Simulation summary

1. Sn3Ti3C4Ge2 (P3m1), at 1 GPa: CHGNet 0.3.0 (machine-learned potential) V/N 17 Å³ per atom